Computed values

At the PBE level, the (100) face of tetragonal AuCuBi (#129) (6.3 Å thick film) (remark: doubtful: it includes the strain energy of another functional's geometry) shows a surface energy of 0.63 J/m2. At the LDA level, the (100) face of theta-Al2O3 (11.5 Å thick film) (remark: doubtful: it includes the strain energy of another functional's geometry) shows a surface energy of 0.93 J/m2. Measurements on Al2O3 (phase not stated) find a mean surface energy of 0.905 J/m² (polycrystal). At the PBEsol level, the (110) face of cubic RuCuAl (#216) (9.9 Å thick film) shows a surface energy of 0.10 J/m2. At the PBE level, the (11-20) face of trigonal Al4PAs2Sb (#156) (10.2 Å thick film) shows a surface energy of 0.52 J/m2. At the r2SCAN level, the (001) surface of AlW2 (Fmmm) (6.5 Å film) (remark: doubtful: it includes the strain energy of another functional's geometry) shows a surface energy of 3.98 J/m2. According to PBEsol, the (110) face of tetragonal AlScGaN3 (#107) (6.5 Å thick film) has a surface energy of 1.09 J/m2. According to PBEsol, the (11-20) face of trigonal ScGaN2 (#156) (5.0 Å thick film) has a surface energy of 1.57 J/m2. According to PBEsol, the (010) face of monoclinic HfZr5N6 (#12) (4.8 Å thick film) has a surface energy of 2.95 J/m2. According to PBE, the (001) face of orthorhombic MgPb (#51) (16.0 Å thick film) (remark: doubtful: it includes the strain energy of another functional's geometry) has a surface energy of 0.38 J/m2. At the r2SCAN level, the (100) face of marcasite-type RuP2 (12.8 Å thick film) (remark: doubtful: it includes the strain energy of another functional's geometry) shows a surface energy of 2.63 J/m2. At the rigid-ion Morse (force field) level, the (100) face of tetragonal Li2CaGeO4 (#121) (12.8 Å thick film) shows a surface energy of 1.17 J/m2. At the PBE level, the (001) face of osbornite (TiN) (8.5 Å thick film) shows a surface energy of 1.31 J/m2. At the SevenNet-0 (machine-learned potential) level, the (001) face of rock-salt ZnO (12.8 Å thick film) shows a surface energy of 0.56 J/m2. At the PBE level, the (100) face of orthorhombic Al4BSb5 (#44) (6.3 Å thick film) (remark: doubtful: it includes the strain energy of another functional's geometry) shows a surface energy of 0.58 J/m2. At the vdW-DF-C09 level, the (110) face of sphalerite-type CdTe (11.7 Å thick film) shows a surface energy of 0.41 J/m2. According to r2SCAN, the (110) face of tetragonal ScAg2 (#139) (10.1 Å thick film) (remark: doubtful: it includes the strain energy of another functional's geometry) has a surface energy of 1.22 J/m2. At the r2SCAN level, the (001) face of rock-salt KF (21.3 Å thick film) (remark: doubtful: it includes the strain energy of another functional's geometry) shows a surface energy of 0.22 J/m2. At the PBE level, the (110) surface of zinc-blende ZnSe (F-43m) (12.2 Å film) shows a surface energy of 0.31 J/m2. Experimentally, it has a surface energy of 0.6 J/m² ((110) face, fracture energy, fracture experiments). According to SevenNet-0 (machine-learned potential), the (100) face of tetragonal PtNiAl2 (#139) (4.1 Å thick film) has a surface energy of 1.37 J/m2. At the LDA level, the (100) face of tetragonal GeO2 (6.6 Å thick film) (remark: doubtful: it includes the strain energy of another functional's geometry) shows a surface energy of 1.40 J/m2. At the LDA level, the (111) surface of Cu (Fm-3m) (8.4 Å film) (remark: doubtful: it includes the strain energy of another functional's geometry) shows a surface energy of 1.77 J/m2. In the lab, Cu (Fm-3m) shows a mean surface energy of 1.72 J/m² (at melting point). According to RPBE, the (11-20) face of hexagonal CoAg (#187) (5.4 Å thick film) (remark: doubtful: it includes the strain energy of another functional's geometry) has a surface energy of 0.83 J/m2. According to WC, the (100) surface of InBi (P4/nmm) (14.7 Å film) (remark: doubtful: it includes the strain energy of another functional's geometry) has a surface energy of 0.52 J/m2. According to PBE, the (11-20) face of trigonal Co2NiSi6 (#164) (3.8 Å thick film) (remark: doubtful: it includes the strain energy of another functional's geometry) has a surface energy of 1.56 J/m2. According to LDA, the (11-20) surface of Zn2SSe (P3m1) (3.8 Å film) has a surface energy of 0.46 J/m2. According to PBEsol, the (010) surface of HfMoP2 (Imm2) (5.1 Å film) (remark: doubtful: it includes the strain energy of another functional's geometry) has a surface energy of 2.57 J/m2. At the PBE+D3 level, the (010) face of monoclinic Cd2Zn2Se3Te (#8) (8.4 Å thick film) (remark: doubtful: it includes the strain energy of another functional's geometry) shows a surface energy of 0.35 J/m2. At the PBE level, the (010) face of monoclinic VCrH (#8) (7.2 Å thick film) (remark: doubtful) shows a surface energy of 2.66 J/m2. According to optB88-vdW, the (100) surface of LaRhGe3 (I4mm) (4.5 Å film) (remark: doubtful: it includes the strain energy of another functional's geometry) has a surface energy of 1.07 J/m2. According to vdW-DF-C09, the (010) face of monoclinic RhMnS4 (#14) (8.2 Å thick film) (remark: doubtful: it includes the strain energy of another functional's geometry) has a surface energy of 1.58 J/m2. At the PBEsol level, the (11-20) face of rhombohedral PbSiC2 (#160) (10.2 Å thick film) shows a surface energy of 0.42 J/m2. According to SevenNet-0 (machine-learned potential), the (110) face of tetragonal FeNi3ZnAl3 (#99) (6.2 Å thick film) has a surface energy of 1.47 J/m2.